Computed values

Zr2MoRh (space group P4/mmm), Pb substitutional on Mo (Pb_Mo), 1 out of 8 by r2SCAN meta-GGA → substitution energy -0.07 eV
Mg5PdIn (space group P4/mmm), Cd substitutional on In (Cd_In), 1 out of 4 by OFR2 (remark: doubtful: it includes the strain energy of another functional's geometry) → substitution energy 0.30 eV
Y4AgIn (space group P4/mmm), Cu substitutional on Ag (Cu_Ag), 1 out of 4 by r2SCAN meta-GGA → substitution energy 0.28 eV
1T-TiSe2, Y substitutional on Ti (Y_Ti), 1 out of 9 by SOGGA (remark: doubtful: it includes the strain energy of another functional's geometry) → substitution energy -0.20 eV
CdSnPAs (space group P1), Se substituting for P, 1 in 10 by r2SCAN meta-GGA (remark: doubtful) → substitution energy 0.02 eV
Mg7YZn5 (space group C2), Ga substitutional on Zn (Ga_Zn) (12-fold site), 1 out of 10 by HSE06 hybrid DFT (remark: doubtful) → substitution energy -0.15 eV
Mg3Y3Ir2Zn (space group P31m), La substitutional on Y (La_Y), 1 out of 9 by BEEF-vdW → substitution energy 0.10 eV
Mo2SSeTe2 (space group P1), Sb substitutional on Se (Sb_Se), 1 out of 6 by HSE06 hybrid DFT (remark: doubtful: it includes the strain energy of another functional's geometry) → substitution energy 2.14 eV